First-principles data

We ran GLLB-SC on BeTe$_2$Zn [Cm] and found that its m$_e$* is 0.41 mₑ.
When BGa$_4$Sb$_5$ [I-4] is calculated with PBEsol (remark: doubtful), the m$_e$* is 0.03 mₑ.
When Pb$_3$S$_3$TeZn [Pm] is calculated with HISS, the m$_e$* is 0.57 mₑ.
When Ag$_2$GaSScSe$_3$ [P1] is calculated with LDA (remark: doubtful), the m$_e$* is 0.31 mₑ.
When AgKSe$_4$TaTl [I222] is calculated with r²SCAN+D3(BJ)-ATM, the m$_e$* is 0.82 mₑ.
When Cd$_2$MgTe$_5$Zn$_2$ [P1] is calculated with r2SCAN, the m$_e$* is 0.13 mₑ.
When Al$_2$SSe [R3m] is calculated with rev-vdW-DF2, the m$_e$* is 0.47 mₑ.
We ran r2SCAN on Fr$_2$Hg$_2$Li$_2$Se$_3$Te [C2] and found that its m$_e$* is 0.15 mₑ.
When Ag$_2$Cl$_6$Hf [R-3] is calculated with r²SCAN+SOC, the m$_e$* is 1.45 mₑ.
When Pb$_2$Se$_3$Zn [Cc] is calculated with LDA, the m$_e$* is 0.50 mₑ.
We ran TASK on Cd$_6$S$_5$Te [Cm] and found that its m$_e$* is 0.22 mₑ.
When InS$_2$Sc [R3m] is calculated with r2SCAN, the m$_e$* is 0.36 mₑ.
When Al$_2$Ca$_2$Ga$_2$SSe$_7$ [Pm] is calculated with HSE06 (remark: doubtful), the m$_e$* is 0.23 mₑ.
We ran r2SCAN on AgC$_2$Cs [P4/mmm] and found that its m$_e$* is 0.48 mₑ.
We ran MVS on AlF$_6$Rh [R-3] (remark: doubtful) and found that its m$_e$* is 4.88 mₑ.
We ran r2SCAN on Ba$_2$GeO$_6$Ti [Fm-3m] (remark: doubtful) and found that its m$_e$* is 2.39 mₑ.
When CsI$_2$Li [P4/nmm] is calculated with MS0, the m$_e$* is 0.78 mₑ.
We ran optB88-vdW on CdLi$_2$MgN$_2$ [R3m] and found that its m$_e$* is 0.10 mₑ.
We ran PBEsol on Ge$_2$O$_6$ScTa [Amm2] and found that its m$_e$* is 0.55 mₑ.
We ran PBEsol on La$_2$O$_6$ScY [P-6m2] and found that its m$_e$* is 0.53 mₑ.
When Na$_2$Se$_4$TaTl [I-42m] is calculated with r²SCAN+D3(BJ)-ATM, the m$_e$* is 1.03 mₑ.
When GaHgInTe$_4$ [I-4] is calculated with TASK (remark: doubtful), the m$_e$* is 0.14 mₑ.
We ran r2SCAN on AsB$_3$N$_2$ [C222] and found that its m$_e$* is 0.33 mₑ.
We ran HSE06 on GaLiSe$_4$Zn$_2$ [I-42m] and found that its m$_e$* is 0.18 mₑ.